Relaxed structures from a DFT study of Ni(tmeda)Cl2 adsorbed on Ni/Si-terminated NiSi(111) precovered with 5.2 CH3 per nm²

They can include metastable forms and reference structures, such as a clean host or a free molecule. Learned potentials proposed many of the starting structures, and made any amorphous part.

A slab (C14Cl2H40N2Ni57Si64, net moment 0.9 μB), relaxed in rev-vdW-DF2 with the first 68 atoms held:
179
Lattice="12.7812 0 0 -2.3901 12.0786 0 0 0 30" pbc="T T F"
Si 12.391 1.375 6
Si 5.402 4.395 6
Si 11.195 7.415 6
Si 4.207 10.434 6
Ni 7.761 0.351 6.214
Ni 0.773 3.371 6.214
Ni 6.566 6.391 6.214
Ni -0.422 9.41 6.214
Si 2.795 2.331 6.349
Si 8.588 5.351 6.349
Si 1.6 8.37 6.349
Si 7.393 11.39 6.349
Si 8.068 2.721 6.425
Si 1.08 5.741 6.425
Si 6.873 8.76 6.425
Si -0.115 11.78 6.425
Ni 10.09 1.681 6.56
Ni 3.102 4.701 6.56
Ni 8.895 7.721 6.56
Ni 1.907 10.74 6.56
Si 5.46 0.657 6.774
Si 11.253 3.677 6.774
Si 4.265 6.697 6.774
Si 10.058 9.716 6.774
Ni 4.741 2.824 7.511
Ni 10.534 5.844 7.511
Ni 3.546 8.863 7.511
Ni 9.339 11.883 7.511
Ni 1.213 1.257 7.78
Ni 7.007 4.277 7.78
Ni 0.018 7.296 7.78
Ni 5.811 10.316 7.78
Si 7.483 0.404 8.517
Si 0.494 3.424 8.517
Si 6.288 6.443 8.517
Si -0.701 9.463 8.517
Ni 8.646 2.4 8.731
Ni 1.658 5.42 8.731
Ni 7.451 8.439 8.731
Ni 0.463 11.459 8.731
Si 10.668 1.36 8.866
Si 3.16 1.75 8.942
Si 3.68 4.379 8.866
Si 8.953 4.77 8.942
Si 9.473 7.399 8.866
Si 1.965 7.789 8.942
Si 2.485 10.419 8.866
Si 7.758 10.809 8.942
Ni 5.182 0.71 9.077
Ni 10.975 3.73 9.077
Ni 3.987 6.749 9.077
Ni 9.78 9.769 9.077
Si 6.345 2.706 9.291
Si -0.643 5.725 9.291
Si 5.15 8.745 9.291
Si -1.838 11.765 9.291
Ni -0.167 1.853 10.028
Ni 5.627 4.873 10.028
Ni -1.362 7.892 10.028
Ni 4.432 10.912 10.028
Ni 9.087 0.286 10.296
Ni 2.099 3.305 10.296
Ni 7.892 6.325 10.296
Ni 0.903 9.345 10.296
Si 8.368 2.453 11.033
Si 1.38 5.472 11.033
Si 7.173 8.492 11.033
Si 0.185 11.512 11.033
Ni 9.543 4.458 11.194
Ni 2.545 7.492 11.237
Ni 8.332 10.506 11.237
Ni 3.733 1.456 11.255
Si 5.765 0.393 11.432
Si 11.017 0.807 11.433
Si 11.549 3.388 11.447
Si 4.039 3.828 11.405
Si 4.585 6.438 11.426
Si 10.354 9.425 11.446
Ni -0.934 5.755 11.538
Si 9.831 6.836 11.455
Ni 4.858 8.785 11.531
Si 2.838 9.87 11.452
Ni -2.148 11.774 11.494
Ni 6.087 2.762 11.585
Si 0.251 7.748 11.748
Si 6.034 10.782 11.749
Si 1.425 1.715 11.849
Si 7.259 4.748 11.755
Ni 0.638 3.92 12.725
Ni 6.466 6.953 12.719
Ni -0.524 9.966 12.692
Ni 7.623 0.934 12.763
Ni 2.989 5.416 12.816
Ni 9.941 2.352 12.866
Ni 8.77 8.397 12.851
Ni 1.784 11.418 12.86
Si 9.248 4.468 13.525
Ni 11.555 0.423 13.587
Si 3.486 1.408 13.611
Ni 4.535 3.498 13.589
Ni 10.376 6.515 13.645
Si 2.188 7.448 13.606
Ni 3.365 9.501 13.63
Si 7.973 10.442 13.594
Si -1.567 11.629 13.728
Si 5.402 8.579 13.831
Ni 6.876 4.692 13.907
Si -0.38 5.577 13.857
Ni -0.127 7.758 13.908
Ni 5.649 10.759 13.9
Si 6.477 2.447 13.996
Ni 1.158 1.742 14.11
Si 11.818 2.733 14.167
Si 2.385 3.707 14.208
Si 4.86 5.819 14.161
Si 10.635 8.827 14.186
Si 3.619 11.826 14.223
Si 9.37 0.58 14.314
Si 8.17 6.673 14.314
Si 1.169 9.684 14.313
C 6.984 3.231 15.718
H 7.001 4.361 15.762
C 11.424 3.239 15.975
H 10.619 3.985 16.041
C 4.677 6.32 16.017
C 10.351 9.404 16.011
C 5.766 0.09 16.108
H 7.967 2.902 16.073
C 9.329 0.517 16.236
H 3.701 6.786 16.213
C 8.091 6.954 16.207
H 9.293 9.65 16.182
C 0.965 9.871 16.202
H 4.806 0.584 16.321
Cl 2.186 4.412 16.307
H 5.461 7.037 16.293
H -1.831 10.291 16.261
H 6.184 2.964 16.427
H 7.671 7.947 16.431
H 6.578 0.71 16.508
Cl 1.408 1.282 16.452
H 11.13 2.326 16.512
H -0.449 3.632 16.468
H 0.645 10.89 16.47
H 10.331 0.2 16.566
H 4.775 5.422 16.648
H 9.112 6.91 16.613
H 0.22 9.155 16.576
H 3.406 11.202 16.632
H 6.217 11.834 16.568
H 9.082 1.468 16.727
H 7.482 6.197 16.72
H 10.639 8.584 16.69
H 1.927 9.653 16.689
H 0.508 6.16 17.525
Ni 1.217 3.056 17.853
H -0.987 5.311 17.984
H 12.249 0.597 18.292
C -0.06 5.752 18.371
H 2.544 5.747 18.708
H 1.725 0.153 18.887
H 11.381 2 18.95
N 0.74 4.71 19.052
H -0.308 6.573 19.072
C 12.14 1.24 19.174
N 0.661 1.88 19.458
C 1.988 5.325 19.553
C 1.656 0.828 19.749
H 11.709 3.975 19.793
H 2.639 1.288 19.912
H 11.808 0.634 20.04
H 2.621 4.572 20.037
C -0.047 4.129 20.162
H 1.76 6.134 20.277
H 1.364 0.25 20.648
C 0.553 2.807 20.606
H 1.565 2.965 21.005
H -0.107 4.833 21.017
H -0.055 2.362 21.419

A slab (C14Cl2H40N2Ni57Si64), relaxed in rev-vdW-DF2 with the first 68 atoms held:
179
Lattice="12.7812 0 0 -2.3901 12.0786 0 0 0 30" pbc="T T F"
Si 12.391 1.375 6
Si 5.402 4.395 6
Si 11.195 7.415 6
Si 4.207 10.434 6
Ni 7.761 0.351 6.214
Ni 0.773 3.371 6.214
Ni 6.566 6.391 6.214
Ni -0.422 9.41 6.214
Si 2.795 2.331 6.349
Si 8.588 5.351 6.349
Si 1.6 8.37 6.349
Si 7.393 11.39 6.349
Si 8.068 2.721 6.425
Si 1.08 5.741 6.425
Si 6.873 8.76 6.425
Si -0.115 11.78 6.425
Ni 10.09 1.681 6.56
Ni 3.102 4.701 6.56
Ni 8.895 7.721 6.56
Ni 1.907 10.74 6.56
Si 5.46 0.657 6.774
Si 11.253 3.677 6.774
Si 4.265 6.697 6.774
Si 10.058 9.716 6.774
Ni 4.741 2.824 7.511
Ni 10.534 5.844 7.511
Ni 3.546 8.863 7.511
Ni 9.339 11.883 7.511
Ni 1.213 1.257 7.78
Ni 7.007 4.277 7.78
Ni 0.018 7.296 7.78
Ni 5.811 10.316 7.78
Si 7.483 0.404 8.517
Si 0.494 3.424 8.517
Si 6.288 6.443 8.517
Si -0.701 9.463 8.517
Ni 8.646 2.4 8.731
Ni 1.658 5.42 8.731
Ni 7.451 8.439 8.731
Ni 0.463 11.459 8.731
Si 10.668 1.36 8.866
Si 3.16 1.75 8.942
Si 3.68 4.379 8.866
Si 8.953 4.77 8.942
Si 9.473 7.399 8.866
Si 1.965 7.789 8.942
Si 2.485 10.419 8.866
Si 7.758 10.809 8.942
Ni 5.182 0.71 9.077
Ni 10.975 3.73 9.077
Ni 3.987 6.749 9.077
Ni 9.78 9.769 9.077
Si 6.345 2.706 9.291
Si -0.643 5.725 9.291
Si 5.15 8.745 9.291
Si -1.838 11.765 9.291
Ni -0.167 1.853 10.028
Ni 5.627 4.873 10.028
Ni -1.362 7.892 10.028
Ni 4.432 10.912 10.028
Ni 9.087 0.286 10.296
Ni 2.099 3.305 10.296
Ni 7.892 6.325 10.296
Ni 0.903 9.345 10.296
Si 8.368 2.453 11.033
Si 1.38 5.472 11.033
Si 7.173 8.492 11.033
Si 0.185 11.512 11.033
Ni 3.733 1.447 11.235
Ni 9.525 4.467 11.238
Ni 2.537 7.487 11.24
Ni 8.33 10.507 11.237
Si 11.546 3.393 11.447
Si 5.753 0.37 11.45
Si 11.024 0.8 11.452
Ni 6.054 2.725 11.53
Si 4.037 3.819 11.452
Ni -0.935 5.75 11.537
Si 4.558 6.41 11.451
Si 9.829 6.838 11.458
Ni 4.857 8.766 11.531
Si 10.351 9.429 11.45
Si 2.841 9.858 11.455
Ni -2.131 11.785 11.53
Si 1.442 1.711 11.749
Si 6.038 10.77 11.749
Si 7.234 4.731 11.751
Si 0.247 7.752 11.755
Ni 7.643 0.909 12.709
Ni 0.655 3.929 12.707
Ni 6.447 6.949 12.707
Ni -0.538 9.968 12.706
Ni 2.968 5.379 12.847
Ni 1.771 11.415 12.85
Ni 9.954 2.355 12.854
Ni 8.76 8.394 12.851
Ni 11.552 0.423 13.627
Si 3.381 1.399 13.604
Ni 4.571 3.455 13.625
Si 9.169 4.417 13.609
Ni 10.356 6.474 13.642
Si 2.18 7.433 13.618
Ni 3.367 9.491 13.633
Si 7.964 10.45 13.603
Si 6.623 2.557 13.826
Si -0.372 5.571 13.837
Si 5.42 8.592 13.826
Si -1.557 11.617 13.822
Ni 1.066 1.718 13.908
Ni 6.853 4.739 13.909
Ni -0.137 7.755 13.914
Ni 5.652 10.774 13.907
Si 11.813 2.741 14.173
Si 4.819 5.77 14.203
Si 10.615 8.795 14.188
Si 3.622 11.81 14.195
Si 9.352 0.623 14.313
Si 2.373 3.657 14.307
Si 8.152 6.671 14.316
Si 1.168 9.69 14.319
C 5.723 0.25 16.028
C 11.55 3.22 16.021
C 4.541 6.283 16.028
C 10.305 9.344 16.012
H 9.28 9.718 16.149
H 4.68 0.551 16.197
C 9.169 0.832 16.2
H 10.588 3.726 16.191
C 2.216 3.858 16.186
H 3.492 6.538 16.233
C 7.965 6.893 16.2
C 0.979 9.934 16.195
H 6.368 1.087 16.327
H 5.15 7.151 16.315
H -1.778 10.13 16.329
H -0.418 3.877 16.356
H 7.567 7.89 16.447
H 0.584 10.937 16.424
H 8.827 1.847 16.457
H 1.745 4.814 16.467
H 8.45 0.105 16.604
H 11.583 2.294 16.616
H 1.621 3.028 16.595
H 7.289 6.135 16.62
H 0.298 9.181 16.614
H 10.142 0.649 16.678
H 3.207 3.825 16.662
H 4.819 5.443 16.685
H 8.951 6.779 16.671
H 10.452 8.47 16.663
H 1.952 9.806 16.688
H 3.563 11.465 16.673
H -0.628 5.794 17.295
H -0.332 7.428 17.939
C -0.867 6.489 18.108
H 10.823 6.663 18.132
H 0.42 2.744 18.561
H 11.521 4.112 18.715
Cl 2.094 7.261 18.682
H 2.069 2.483 19.191
N -0.439 5.916 19.41
C 1.011 2.562 19.467
Ni 1.472 5.375 19.522
Cl 3.528 4.709 19.581
C 11.543 4.684 19.654
H 0.668 1.627 19.946
H 10.499 4.944 19.91
H -0.074 7.81 20.243
N 0.857 3.697 20.413
C -0.691 6.932 20.465
H 11.019 7.207 20.473
C -0.58 3.89 20.753
H 11.705 2.914 20.899
H 2.645 3.191 21.413
H -0.405 6.543 21.449
C 1.596 3.378 21.66
H -0.629 4.431 21.708
H 1.146 2.49 22.138
H 1.542 4.236 22.342

A slab (C14Cl2H40N2Ni57Si64), relaxed in rev-vdW-DF2 with the first 68 atoms held:
179
Lattice="12.7812 0 0 -2.3901 12.0786 0 0 0 30" pbc="T T F"
Si 12.391 1.375 6
Si 5.402 4.395 6
Si 11.195 7.415 6
Si 4.207 10.434 6
Ni 7.761 0.351 6.214
Ni 0.773 3.371 6.214
Ni 6.566 6.391 6.214
Ni -0.422 9.41 6.214
Si 2.795 2.331 6.349
Si 8.588 5.351 6.349
Si 1.6 8.37 6.349
Si 7.393 11.39 6.349
Si 8.068 2.721 6.425
Si 1.08 5.741 6.425
Si 6.873 8.76 6.425
Si -0.115 11.78 6.425
Ni 10.09 1.681 6.56
Ni 3.102 4.701 6.56
Ni 8.895 7.721 6.56
Ni 1.907 10.74 6.56
Si 5.46 0.657 6.774
Si 11.253 3.677 6.774
Si 4.265 6.697 6.774
Si 10.058 9.716 6.774
Ni 4.741 2.824 7.511
Ni 10.534 5.844 7.511
Ni 3.546 8.863 7.511
Ni 9.339 11.883 7.511
Ni 1.213 1.257 7.78
Ni 7.007 4.277 7.78
Ni 0.018 7.296 7.78
Ni 5.811 10.316 7.78
Si 7.483 0.404 8.517
Si 0.494 3.424 8.517
Si 6.288 6.443 8.517
Si -0.701 9.463 8.517
Ni 8.646 2.4 8.731
Ni 1.658 5.42 8.731
Ni 7.451 8.439 8.731
Ni 0.463 11.459 8.731
Si 10.668 1.36 8.866
Si 3.16 1.75 8.942
Si 3.68 4.379 8.866
Si 8.953 4.77 8.942
Si 9.473 7.399 8.866
Si 1.965 7.789 8.942
Si 2.485 10.419 8.866
Si 7.758 10.809 8.942
Ni 5.182 0.71 9.077
Ni 10.975 3.73 9.077
Ni 3.987 6.749 9.077
Ni 9.78 9.769 9.077
Si 6.345 2.706 9.291
Si -0.643 5.725 9.291
Si 5.15 8.745 9.291
Si -1.838 11.765 9.291
Ni -0.167 1.853 10.028
Ni 5.627 4.873 10.028
Ni -1.362 7.892 10.028
Ni 4.432 10.912 10.028
Ni 9.087 0.286 10.296
Ni 2.099 3.305 10.296
Ni 7.892 6.325 10.296
Ni 0.903 9.345 10.296
Si 8.368 2.453 11.033
Si 1.38 5.472 11.033
Si 7.173 8.492 11.033
Si 0.185 11.512 11.033
Ni 3.734 1.449 11.242
Ni 9.519 4.469 11.247
Ni 2.538 7.487 11.239
Ni 8.333 10.505 11.229
Si 11.54 3.392 11.449
Si 4.034 3.82 11.449
Si 4.558 6.409 11.45
Si 10.358 9.433 11.441
Si 5.754 0.369 11.454
Si 11.023 0.802 11.453
Ni 6.048 2.722 11.523
Ni -0.938 5.749 11.535
Si 9.829 6.838 11.457
Ni 4.855 8.766 11.528
Si 2.839 9.861 11.454
Ni -2.13 11.787 11.526
Si 6.039 10.769 11.744
Si 1.443 1.712 11.751
Si 7.227 4.734 11.779
Si 0.247 7.75 11.751
Ni 7.645 0.909 12.714
Ni 0.653 3.93 12.706
Ni 6.449 6.946 12.702
Ni -0.534 9.967 12.705
Ni 2.969 5.377 12.849
Ni 8.769 8.404 12.836
Ni 9.952 2.357 12.861
Ni 1.773 11.418 12.857
Ni 11.563 0.43 13.624
Si 3.384 1.401 13.617
Ni 4.564 3.455 13.625
Si 9.178 4.428 13.627
Ni 10.351 6.482 13.648
Si 2.183 7.433 13.61
Ni 3.365 9.492 13.63
Si 7.98 10.449 13.592
Si 6.617 2.561 13.811
Si -0.378 5.573 13.83
Si 5.408 8.581 13.822
Si -1.55 11.62 13.815
Ni 1.067 1.72 13.909
Ni -0.133 7.754 13.911
Ni 5.655 10.763 13.898
Ni 6.87 4.75 13.957
Si 11.815 2.748 14.18
Si 4.817 5.764 14.209
Si 10.624 8.803 14.184
Si 3.629 11.813 14.198
Si 9.366 0.6 14.303
Si 2.361 3.657 14.317
Si 8.144 6.722 14.32
Si 1.171 9.687 14.316
C 5.761 0.244 16.033
C 11.506 3.22 16.023
C 4.52 6.264 16.04
C 10.374 9.352 16.019
H 4.711 0.496 16.236
C 9.211 0.684 16.198
H 10.431 3.388 16.179
C 2.141 3.884 16.189
H 3.46 6.497 16.212
C 7.9 7.16 16.155
H 7.441 8.159 16.233
H 9.34 9.668 16.21
C 1.005 9.908 16.203
H 6.367 1.113 16.323
H -0.731 4.123 16.328
H 5.113 7.142 16.328
H -1.742 10.184 16.284
H 1.665 4.854 16.41
H 8.681 1.596 16.509
H 0.566 10.887 16.453
H 10.218 0.662 16.639
H 1.51 3.082 16.599
H 0.373 9.117 16.63
H 6.26 11.89 16.568
H 11.839 2.38 16.656
H 3.117 3.839 16.693
H 4.815 5.416 16.68
H 7.263 6.419 16.654
H 8.875 7.182 16.658
H 10.618 8.498 16.671
H 2.002 9.842 16.661
H 3.661 11.47 16.669
Cl 7.37 3.754 16.905
H 9.502 4.981 17.657
H 9.675 2.669 18.184
Cl 4.893 3.265 18.653
C 9.483 5.242 18.718
H 8.863 6.138 18.85
Ni 6.987 3.679 19.051
H 10.51 5.439 19.077
C 9.706 2.904 19.251
N 8.891 4.121 19.49
H 10.754 3.081 19.56
H 9.296 2.051 19.805
C 8.909 4.492 20.928
H 4.909 4.676 20.92
H 4.967 2.295 20.994
N 6.669 3.537 21.042
H 8.556 5.53 21.006
H 6.517 1.429 21.106
H 6.382 5.641 21.169
H 9.943 4.46 21.322
C 5.957 2.305 21.458
C 5.866 4.715 21.451
H 8.402 2.537 21.678
C 8.003 3.561 21.694
H 5.703 4.701 22.545
H 5.872 2.276 22.56
H 7.915 3.865 22.753

A slab (C14Cl2H40N2Ni57Si64, net moment 0.9 μB), relaxed in rev-vdW-DF2 with the first 68 atoms held:
179
Lattice="12.7812 0 0 -2.3901 12.0786 0 0 0 30" pbc="T T F"
Si 12.391 1.375 6
Si 5.402 4.395 6
Si 11.195 7.415 6
Si 4.207 10.434 6
Ni 7.761 0.351 6.214
Ni 0.773 3.371 6.214
Ni 6.566 6.391 6.214
Ni -0.422 9.41 6.214
Si 2.795 2.331 6.349
Si 8.588 5.351 6.349
Si 1.6 8.37 6.349
Si 7.393 11.39 6.349
Si 8.068 2.721 6.425
Si 1.08 5.741 6.425
Si 6.873 8.76 6.425
Si -0.115 11.78 6.425
Ni 10.09 1.681 6.56
Ni 3.102 4.701 6.56
Ni 8.895 7.721 6.56
Ni 1.907 10.74 6.56
Si 5.46 0.657 6.774
Si 11.253 3.677 6.774
Si 4.265 6.697 6.774
Si 10.058 9.716 6.774
Ni 4.741 2.824 7.511
Ni 10.534 5.844 7.511
Ni 3.546 8.863 7.511
Ni 9.339 11.883 7.511
Ni 1.213 1.257 7.78
Ni 7.007 4.277 7.78
Ni 0.018 7.296 7.78
Ni 5.811 10.316 7.78
Si 7.483 0.404 8.517
Si 0.494 3.424 8.517
Si 6.288 6.443 8.517
Si -0.701 9.463 8.517
Ni 8.646 2.4 8.731
Ni 1.658 5.42 8.731
Ni 7.451 8.439 8.731
Ni 0.463 11.459 8.731
Si 10.668 1.36 8.866
Si 3.16 1.75 8.942
Si 3.68 4.379 8.866
Si 8.953 4.77 8.942
Si 9.473 7.399 8.866
Si 1.965 7.789 8.942
Si 2.485 10.419 8.866
Si 7.758 10.809 8.942
Ni 5.182 0.71 9.077
Ni 10.975 3.73 9.077
Ni 3.987 6.749 9.077
Ni 9.78 9.769 9.077
Si 6.345 2.706 9.291
Si -0.643 5.725 9.291
Si 5.15 8.745 9.291
Si -1.838 11.765 9.291
Ni -0.167 1.853 10.028
Ni 5.627 4.873 10.028
Ni -1.362 7.892 10.028
Ni 4.432 10.912 10.028
Ni 9.087 0.286 10.296
Ni 2.099 3.305 10.296
Ni 7.892 6.325 10.296
Ni 0.903 9.345 10.296
Si 8.368 2.453 11.033
Si 1.38 5.472 11.033
Si 7.173 8.492 11.033
Si 0.185 11.512 11.033
Ni 9.543 4.458 11.194
Ni 2.545 7.492 11.237
Ni 8.332 10.507 11.238
Ni 3.732 1.456 11.255
Si 5.764 0.393 11.432
Si 11.017 0.807 11.432
Si 11.549 3.389 11.447
Si 4.039 3.828 11.404
Si 4.585 6.438 11.426
Si 10.354 9.425 11.446
Ni -0.935 5.755 11.538
Si 9.831 6.836 11.455
Ni 4.858 8.785 11.531
Si 2.838 9.87 11.453
Ni -2.148 11.774 11.494
Ni 6.087 2.763 11.585
Si 0.252 7.748 11.748
Si 6.034 10.782 11.749
Si 1.425 1.715 11.848
Si 7.258 4.748 11.755
Ni 0.638 3.92 12.724
Ni 6.466 6.953 12.72
Ni -0.524 9.966 12.692
Ni 7.623 0.934 12.763
Ni 2.989 5.416 12.816
Ni 9.941 2.352 12.865
Ni 8.77 8.397 12.852
Ni 1.783 11.418 12.86
Si 9.248 4.467 13.525
Ni 11.555 0.422 13.585
Si 3.485 1.408 13.612
Ni 4.534 3.498 13.589
Ni 10.376 6.514 13.645
Si 2.188 7.448 13.606
Ni 3.366 9.501 13.63
Si 7.972 10.441 13.595
Si -1.568 11.629 13.728
Si 5.403 8.58 13.831
Ni 6.876 4.692 13.908
Si -0.38 5.577 13.856
Ni -0.127 7.757 13.908
Ni 5.649 10.761 13.901
Si 6.475 2.447 13.995
Ni 1.158 1.742 14.11
Si 11.818 2.731 14.164
Si 2.383 3.707 14.209
Si 4.86 5.819 14.16
Si 10.635 8.826 14.187
Si 3.619 11.826 14.224
Si 9.37 0.582 14.313
Si 8.17 6.673 14.315
Si 1.169 9.684 14.313
C 6.98 3.233 15.717
H 6.999 4.364 15.76
C 11.428 3.237 15.974
H 10.587 3.942 16.043
C 4.674 6.32 16.017
C 10.352 9.404 16.012
C 5.765 0.092 16.108
H 7.961 2.902 16.076
C 9.334 0.53 16.235
H 3.699 6.787 16.211
C 8.092 6.952 16.208
H 9.294 9.65 16.182
C 0.964 9.872 16.202
H 4.802 0.584 16.32
Cl 2.183 4.412 16.309
H 5.459 7.035 16.294
H -1.83 10.291 16.261
H 6.178 2.968 16.424
H -0.459 3.682 16.445
H 7.675 7.947 16.433
H 6.575 0.715 16.508
Cl 1.4 1.284 16.453
H 11.19 2.317 16.525
H 0.64 10.89 16.469
H 10.331 0.195 16.562
H 4.769 5.421 16.647
H 9.113 6.906 16.614
H 0.222 9.153 16.577
H 3.407 11.205 16.633
H 6.208 11.866 16.578
H 9.112 1.492 16.719
H 7.481 6.197 16.721
H 10.639 8.584 16.691
H 1.927 9.658 16.689
H 0.488 6.159 17.522
Ni 1.202 3.058 17.852
H -1.006 5.315 17.993
H 12.217 0.608 18.292
C -0.075 5.755 18.373
H 2.529 5.75 18.699
H 1.689 0.146 18.883
H 11.36 2.017 18.952
N 0.727 4.712 19.051
H -0.316 6.579 19.073
C 12.114 1.252 19.174
N 0.641 1.882 19.456
C 1.976 5.328 19.547
C 1.629 0.822 19.744
H 11.698 3.983 19.802
H 2.615 1.276 19.903
H 11.78 0.647 20.041
H 2.612 4.574 20.028
C -0.056 4.133 20.166
H 1.752 6.136 20.272
H 1.335 0.248 20.645
C 0.542 2.809 20.605
H 1.558 2.963 20.998
H -0.108 4.836 21.021
H -0.062 2.365 21.422

A slab (C14Cl2H40N2Ni57Si64), relaxed in rev-vdW-DF2 with the first 68 atoms held:
179
Lattice="12.7812 0 0 -2.3901 12.0786 0 0 0 30" pbc="T T F"
Si 12.391 1.375 6
Si 5.402 4.395 6
Si 11.195 7.415 6
Si 4.207 10.434 6
Ni 7.761 0.351 6.214
Ni 0.773 3.371 6.214
Ni 6.566 6.391 6.214
Ni -0.422 9.41 6.214
Si 2.795 2.331 6.349
Si 8.588 5.351 6.349
Si 1.6 8.37 6.349
Si 7.393 11.39 6.349
Si 8.068 2.721 6.425
Si 1.08 5.741 6.425
Si 6.873 8.76 6.425
Si -0.115 11.78 6.425
Ni 10.09 1.681 6.56
Ni 3.102 4.701 6.56
Ni 8.895 7.721 6.56
Ni 1.907 10.74 6.56
Si 5.46 0.657 6.774
Si 11.253 3.677 6.774
Si 4.265 6.697 6.774
Si 10.058 9.716 6.774
Ni 4.741 2.824 7.511
Ni 10.534 5.844 7.511
Ni 3.546 8.863 7.511
Ni 9.339 11.883 7.511
Ni 1.213 1.257 7.78
Ni 7.007 4.277 7.78
Ni 0.018 7.296 7.78
Ni 5.811 10.316 7.78
Si 7.483 0.404 8.517
Si 0.494 3.424 8.517
Si 6.288 6.443 8.517
Si -0.701 9.463 8.517
Ni 8.646 2.4 8.731
Ni 1.658 5.42 8.731
Ni 7.451 8.439 8.731
Ni 0.463 11.459 8.731
Si 10.668 1.36 8.866
Si 3.16 1.75 8.942
Si 3.68 4.379 8.866
Si 8.953 4.77 8.942
Si 9.473 7.399 8.866
Si 1.965 7.789 8.942
Si 2.485 10.419 8.866
Si 7.758 10.809 8.942
Ni 5.182 0.71 9.077
Ni 10.975 3.73 9.077
Ni 3.987 6.749 9.077
Ni 9.78 9.769 9.077
Si 6.345 2.706 9.291
Si -0.643 5.725 9.291
Si 5.15 8.745 9.291
Si -1.838 11.765 9.291
Ni -0.167 1.853 10.028
Ni 5.627 4.873 10.028
Ni -1.362 7.892 10.028
Ni 4.432 10.912 10.028
Ni 9.087 0.286 10.296
Ni 2.099 3.305 10.296
Ni 7.892 6.325 10.296
Ni 0.903 9.345 10.296
Si 8.368 2.453 11.033
Si 1.38 5.472 11.033
Si 7.173 8.492 11.033
Si 0.185 11.512 11.033
Ni 3.733 1.447 11.235
Ni 9.525 4.467 11.237
Ni 2.536 7.487 11.241
Ni 8.33 10.507 11.236
Si 11.546 3.393 11.447
Si 5.754 0.37 11.45
Si 11.024 0.801 11.452
Ni 6.054 2.726 11.53
Si 4.036 3.82 11.452
Ni -0.935 5.75 11.537
Si 4.558 6.41 11.452
Si 9.829 6.838 11.459
Ni 4.856 8.765 11.531
Si 10.351 9.429 11.45
Si 2.84 9.858 11.455
Ni -2.131 11.785 11.529
Si 1.442 1.711 11.75
Si 6.037 10.77 11.749
Si 7.234 4.731 11.751
Si 0.246 7.752 11.756
Ni 7.643 0.91 12.709
Ni 0.655 3.93 12.709
Ni 6.447 6.95 12.708
Ni -0.537 9.969 12.705
Ni 2.967 5.379 12.849
Ni 1.772 11.416 12.85
Ni 9.954 2.355 12.854
Ni 8.759 8.395 12.851
Ni 11.553 0.423 13.626
Si 3.38 1.399 13.604
Ni 4.57 3.455 13.626
Si 9.17 4.419 13.609
Ni 10.357 6.476 13.644
Si 2.178 7.435 13.619
Ni 3.366 9.492 13.634
Si 7.962 10.45 13.601
Si 6.624 2.558 13.826
Si -0.369 5.575 13.837
Si 5.421 8.594 13.827
Si -1.554 11.619 13.82
Ni 1.066 1.719 13.909
Ni 6.853 4.74 13.909
Ni -0.138 7.759 13.917
Ni 5.651 10.776 13.907
Si 11.812 2.742 14.172
Si 4.818 5.769 14.204
Si 10.614 8.799 14.188
Si 3.621 11.811 14.196
Si 9.352 0.624 14.313
Si 2.373 3.656 14.31
Si 8.152 6.672 14.316
Si 1.167 9.694 14.32
C 5.724 0.254 16.028
C 11.547 3.223 16.019
C 4.54 6.281 16.029
C 10.293 9.363 16.006
H 9.273 9.753 16.13
H 4.686 0.571 16.195
C 9.171 0.83 16.201
H 10.591 3.742 16.184
C 2.217 3.854 16.191
H 3.49 6.532 16.235
C 7.964 6.895 16.2
C 0.978 9.948 16.195
H 6.381 1.08 16.329
H 5.145 7.152 16.316
H -1.783 10.142 16.325
H -0.414 3.868 16.358
H 7.573 7.894 16.447
H 0.617 10.964 16.42
H 8.832 1.845 16.46
H 1.745 4.809 16.474
H 8.45 0.105 16.604
H 11.564 2.296 16.614
H 1.624 3.023 16.602
H 7.283 6.141 16.62
H 0.268 9.221 16.612
H 10.144 0.643 16.678
H 3.208 3.822 16.666
H 4.821 5.442 16.686
H 8.948 6.773 16.674
H 10.42 8.492 16.665
H 1.944 9.787 16.694
H 3.549 11.465 16.673
H -0.565 5.811 17.236
H -0.25 7.455 17.841
C -0.815 6.536 18.019
H 10.879 6.737 17.996
H 0.329 2.793 18.574
H 11.466 4.202 18.677
Cl 2.139 7.264 18.691
H 1.951 2.486 19.25
N -0.45 5.993 19.351
C 0.89 2.604 19.497
Ni 1.44 5.401 19.528
Cl 3.473 4.673 19.636
C 11.487 4.792 19.604
H 10.447 5.091 19.83
H 0.504 1.687 19.979
H -0.054 7.897 20.146
H 11.013 7.355 20.327
N 0.752 3.756 20.425
C -0.708 7.046 20.367
C -0.685 4.001 20.732
H 11.566 3.045 20.89
H -0.471 6.675 21.372
H 2.502 3.209 21.47
C 1.454 3.43 21.692
H -0.734 4.566 21.674
H 0.967 2.562 22.17
H 1.41 4.297 22.363
